{"formula": "MgLa₂HfO₆", "sg": "R-3, no. 148", "case": "(11-20) face, 11.4 Å thick film", "xc": "HISS", "computed smallest direct gap [eV]": 5.874}
{"formula": "niobium trisulphide-I", "sg": "P-1, no. 2", "case": "2D sheet, 2 ML", "xc": "HSE06+D3", "computed smallest direct gap [eV]": 1.521, "experimental value": "bulk NbS3 (type II, P21/m): band gap = 0.38 eV (Peierls gap 2Δ of the charge-density-wave state)"}
{"formula": "ordered Rb₀.₂K₀.₈F", "case": "(110)-cut slab, parent-cubic {321} orientation, thickness of about 11 Å, with replacement of the outermost potassium by cesium", "xc": "DFT-HSE06", "computed smallest direct gap [eV]": 5.858}
{"formula": "BiF₂Cl", "sg": "Cmcm, no. 63", "case": "(001) face, 3.6 Å thick film", "xc": "HSEsol", "computed smallest direct gap [eV]": 4.657}
{"formula": "RbAgHgTe2", "sg": "C2/m", "case": "(100) surface, 20.6 Å film", "xc": "DFT (LDA)", "computed smallest direct gap [eV]": 0.198}
{"formula": "CuGe₂As₃", "sg": "Imm2, no. 44", "case": "(100) face, 4.0 Å thick film", "xc": "DFT-HSE06", "computed smallest direct gap [eV]": 1.008}
{"formula": "ZrSnSe₄", "sg": "Cmc2₁, no. 36", "case": "2D sheet, 1-layer-thick film", "xc": "HSE12s", "computed smallest direct gap [eV]": 1.533}
{"formula": "Al₂GeS", "sg": "I-42d, no. 122", "case": "(110) face, 7.9 Å thick film", "xc": "GW (G0W0@r²SCAN)", "computed smallest direct gap [eV]": 1.970}